{"formula": "sodium zirconium selenide (NaZr4Se8)", "sg": "No. 166", "case": "(0001) face", "xc": "r2SCAN", "meta-GGA (r2SCAN) adsorption energy for *N [eV]": 0.31}
{"formula": "palladium thallium sulfide (Pd3Tl2S2)", "sg": "No. 166", "case": "(0001) face, slab: large", "xc": "r2SCAN", "meta-GGA (r2SCAN) adsorption energy for *N [eV]": 1.88}
{"formula": "Fe3Pt4Ag", "sg": "P4/mmm", "case": "(201) surface, slab: large", "xc": "r2SCAN", "meta-GGA (r2SCAN) adsorption energy for *N [eV]": 0.23, "meta-GGA (r2SCAN) adsorption energy for *O [eV]": -0.06, "r²SCAN adsorption energy difference ΔE_N* − ΔE_O* [eV]": 0.288}
{"formula": "tungsten nickel phosphide (WNiP)", "sg": "No. 189", "case": "(11-21) face", "xc": "r2SCAN", "meta-GGA (r2SCAN) adsorption energy for *N [eV]": -1.68, "meta-GGA (r2SCAN) adsorption energy for *O [eV]": -1.45, "r²SCAN adsorption energy difference ΔE_N* − ΔE_O* [eV]": -0.23}
{"formula": "Fe5CoGa2", "sg": "P-4m2", "case": "(100) surface, slab: large", "xc": "r2SCAN", "meta-GGA (r2SCAN) adsorption energy for *N [eV]": -1.07, "meta-GGA (r2SCAN) adsorption energy for *O [eV]": -1.08, "r²SCAN adsorption energy difference ΔE_N* − ΔE_O* [eV]": 0.012}
{"formula": "tantalum vanadium germanide (Ta4VGe3)", "sg": "No. 140", "case": "(110) face, slab: large", "xc": "r2SCAN", "meta-GGA (r2SCAN) adsorption energy for *N [eV]": -2.56}